| formula | symmetry | functional | remark | net magnetic moment [μB per atom] |
|---|---|---|---|---|
| KCaP | P4/nmm | HSEsol | - | 0.00 |
| AgLu5Se8 | #12 | r²SCAN+rVV10 | - | 0.00 |
| BaPdZnAs2 | I4/mmm | GGA-PBE | - | 0.00 |
| B2BeC2 | #9 | HSE | - | 0.00 |
| BaNiSb | #194 | r²SCAN+rVV10 | the magnetic order is undecided | 0.08 |
| BCdCuS3 | #5 | HSEsol | - | 0.00 |
| tungsten trifluoride | #227 | r²SCAN+U | - | 0.00 |
| europium orthotantalate | #141 | r²SCAN | the magnetic order is undecided | 1.00 |
| Au2Cl4Mg | #12 | r²SCAN+rVV10 | - | 0.00 |
| Th6AuGe2 | I4/mcm | r²SCAN | - | 0.00 |
| FrCs2AgAt4 | I-4m2 | r²SCAN+rVV10 | - | 0.00 |
| CaFe2O6Sr | #225 | r²SCAN+U | - | 0.80 |
| MoOCl | P21/m | r²SCAN+rVV10 | - | 0.33 |
| BrErF2 | #136 | r²SCAN | 4f moments left out | 0.00 |
| Be2MgO3 | #156 | r²SCAN | - | 0.00 |
| Ag2Fe2S5Zn | #9 | r²SCAN | - | 0.00 |
| MnCo2B | Cmcm | r²SCAN | - | 1.47 |
| BaLiP | #194 | r²SCAN+rVV10 | - | 0.00 |
| Cs2MnS2 | #72 | r²SCAN+rVV10 | - | 0.00 |
| HfInSe3 | #164 | r²SCAN+rVV10 | - | 0.00 |
| alpha-zirconium | #194 | r²SCAN | - | 0.00 |
| Fe2OsAs6 | Pnnm | r²SCAN | - | 0.00 |
| Be2Zr | #191 | r²SCAN | - | 0.00 |
| Ag5Br2S4V | #38 | r²SCAN | - | 0.00 |
| AlF6LiYb | #163 | PBE0 | - | 0.00 |
| ClIMn | #31 | r²SCAN+U+rVV10 | - | 0.00 |
| MnTcO3 | R3c | HSE | - | 0.00 |
| LuNiP | #187 | r²SCAN | - | 0.00 |
| ZnB2O4 | C2 | HSE | - | 0.00 |
| BIr4Os2Pa2 | #139 | r²SCAN | - | 0.00 |
| AgAlCl5 | #12 | r²SCAN+rVV10 | - | 0.00 |
| Ca2CdIrO6 | #148 | r²SCAN | - | 0.00 |